Simulation summary

alpha-aluminum(III) oxide (space group R-3c, No. 167), C–Ca defect pair (CO–CaAl), charge -1, spin 1, about C1 symmetry, nucleus: Al with 5 O at 1.85 to 1.98 Å and 1 C at 2.08 Å, 2.08 Å from the atom with the most spin; r2SCAN on HSE06 geometries (remark: the isotropic part lacks core polarization); isotropic hyperfine parameter a for ²⁷Al: 33.6 MHz; axial part b of the aluminum-27 hyperfine interaction (A∥ = A_iso + 2b): 5.80 MHz
wurtzite aluminium nitride (space group P6_3mc, No. 186), Ni on the Al site (NiAl), charge -2, spin 1/2, about Cs symmetry, nucleus: Al with 4 N at 1.83 to 1.91 Å, 3.1 Å from the atom with the most spin, mean of 2 alike; DD-PBE0 on HSE06 geometries (remark: the isotropic part lacks core polarization); isotropic hyperfine parameter a for ²⁷Al: 3.76 MHz; axial part b of the aluminum-27 hyperfine interaction (A∥ = A_iso + 2b): 0.55 MHz